Calculated properties

DFT-PBEsol run on hydroxylated (101) face of α-cristobalite SiO₂ with 4.9 OH nm⁻² present as single silanols, band of the O-H stretch of weakly hydrogen-bonded OH bonded to Hf and Si (mixed with the O-H stretch of hydrogen-bonded OH bonded to Si; one mode per cell) at the reacting site after the step O-HfCl3* + HCOOH → O-HfCl2(O2CH)* + HCl (earlier: HfCl4 binds at O-H and loses Cl as HCl), 1.6 nm² surface cell (remark: another conformer than in r2SCAN+rVV10; the product may have lower forms) finished: avg. bond length (stretching bonds) = 0.996 Å
DFT-PBEsol run on bare α-Al2O3(0001), band of the symmetric Si-C stretch of CH3 bonded to Si (mixed with the Al-O stretch of O bonded to three Al and Si; one mode per cell) at the reacting site after the step SiMe3(NMe2) → SiMe3* + NMe2*, 1.4 nm² cell (remark: other bonds also changed, which the equation doesn't show; the product may have lower forms) finished: avg. bond length (stretching bonds) = 1.865 Å
r2SCAN+rVV10 run on GaAs(110), with one OH on each top Ga and one H on each top As, band of the Ga-O stretch of OH bonded to Ga (4 modes per cell) at the reacting site before the step O-H* + SiMe3(NMe2) → O-SiMe3* + HNMe2, 1.4 nm² cell finished: avg. bond length (stretching bonds) = 1.823 Å, Cartesian IFC between the bonded atoms in the bond direction = 17.1 eV/Å²
rev-vdW-DF2 run on hydroxylated m-HfO₂(1̄11) with 2.3 terminal and 2.3 bridging OH groups per nm², band of the Mo-O stretch of O bonded to Mo (one mode per cell) at the reacting site after the step O-H* + O-MoO2Cl* → (O)2MoO2* + HCl (earlier: MoO2Cl2 binds at O-H and loses Cl as HCl), 1.3 nm² surface cell (remark: other bonds also changed, which the equation doesn't show; the product may have lower forms) finished: avg. bond length (stretching bonds) = 1.696 Å
DFT-PBEsol run on clean Si₀.₂₅Ge₀.₇₅(001)-2×1, band of the Si-H stretch of SiH bonded to two Ge and Si (one mode per cell) at the reacting site after the step SiH3CH3(g) → SiH2CH3* + H* (at the two atoms of one dimer (bare Si and bare Si)), 2.5 nm² surface cell (remark: the product may have lower forms) finished: avg. bond length (stretching bonds) = 1.509 Å
rev-vdW-DF2 run on Si0.5Ge0.5(100), with OH on each dimer's Si and H on its Ge, on alternate sides of the row, band of the O-H stretch of weakly hydrogen-bonded OH bonded to Si (2 modes per cell) at the reacting site after the step O-H* + HfCl4 → O-HfCl3* + HCl, 1.2 nm² cell (remark: one random arrangement of the alloy; the product may have lower forms) finished: avg. bond length (stretching bonds) = 0.974 Å
DFT-PBEsol run on (0001) surface of β-Si₃N₄ bearing 6.0 NH₂ and 6.0 NH per square nanometer, band of the antisymmetric N-H stretch of NH2 bonded to Si (one mode per cell) at the reacting site after the step N-H* + Hf(NMe2)4 → N-Hf(NMe2)3* + HNMe2, 1.5 nm² surface cell (remark: the product may have lower forms) finished: avg. bond length (stretching bonds) = 1.024 Å
DFT-PBEsol run on amorphous InGaZnO₄ surface with 6.9 OH groups per nm², band of the Si-O stretch of O bonded to Ga and Si (mixed with the Ga-O stretch of O bonded to Ga and Si; one mode per cell) at the reacting site before the step O-H* + O-SiH2(NHtBu)* → (O)2SiH2* + tBuNH2 (earlier: SiH2(NHtBu)2 binds at O-H and loses NHtBu as tBuNH2), 1.2 nm² surface cell (remark: one small patch, and a learned potential made the glass) finished: avg. bond length (stretching bonds) = 1.632 Å
rev-vdW-DF2 run on Si(100)-(2×1), with one OH and one H on each dimer, and every OH on the same side of the row, band of the antisymmetric Mo-O stretch of O bonded to Mo (one mode per cell) at the reacting site after the step O-H* + O-MoO2Cl* → (O)2MoO2* + HCl (earlier: MoO2Cl2 binds at O-H and loses Cl as HCl), 1.2 nm² cell (remark: the product may have lower forms) finished: avg. bond length (stretching bonds) = 1.714 Å
rev-vdW-DF2 run on 2×1-reconstructed (100) face of germanium with each row consisting of identically oriented SH–Ge–Ge–H dimers, band of the S-H stretch of weakly hydrogen-bonded SH bonded to Ge (one mode per cell) at the reacting site before the step S-H* + SiMe3(NMe2) → S-SiMe3* + HNMe2, 1.3 nm² surface cell finished: avg. bond length (stretching bonds) = 1.363 Å
r2SCAN+rVV10 run on Ru(0001) (clean), band of the symmetric Ru-N stretch of N bonded to two C and two Ru (mixed with the motion of the slab's own bonds; one mode per cell) at the reacting site after the step SiMe3* → SiMe2* + Me* (earlier: SiMe3(NMe2) dissociates at its bond to NMe2), 1.0 nm² surface cell (remark: the product may have lower forms) finished: avg. bond length (stretching bonds) = 2.142 Å, Cartesian IFC between the bonded atoms in the bond direction = 5.2 eV/Å², band composition (share of the assigned motion) = 37 %
r2SCAN+rVV10 run on Mo(110) (clean), band of the C-H stretch of CH bonded to two C and two Mo (4 modes per cell) at the reacting site after the step RuCp2 → Ru(C5H5)* + C5H5*, 1.1 nm² surface cell (remark: the product may have lower forms) finished: avg. bond length (stretching bonds) = 1.087 Å, Cartesian IFC between the bonded atoms in the bond direction = 31.8 eV/Å²